Computed values

blödite-type Na2Co(SO4)2·4H2O
functional: r2SCAN+U
elastic constant C44: 22.0 GPa
elastic constant C55: 20.7 GPa
elastic constant C66: 28.4 GPa
elastic constant C15: -1.4 GPa
elastic constant C25: -1.0 GPa
elastic constant C35: 2.1 GPa

MgMn4O8 in No. 2
functional: r2SCAN+U
elastic constant C24: 19.7 GPa
elastic constant C25: -0.3 GPa
elastic constant C26: 40.4 GPa
elastic constant C34: 1.4 GPa
elastic constant C35: -29.4 GPa
elastic constant C36: 14.9 GPa

MgHgSe2 in C2/m
functional: r2SCAN+rVV10
elastic constant C44: 11.8 GPa
elastic constant C55: 22.0 GPa
elastic constant C66: 16.2 GPa
elastic constant C15: 18.0 GPa
elastic constant C25: 4.9 GPa
elastic constant C35: 34.4 GPa

Ba2Yb(BO3)2Cl in P21/m
functional: DFT-r2SCAN
elastic constant C11: 180 GPa
elastic constant C12: 45.0 GPa
elastic constant C13: 53.4 GPa
elastic constant C22: 164 GPa
elastic constant C23: 55.5 GPa
elastic constant C33: 86.9 GPa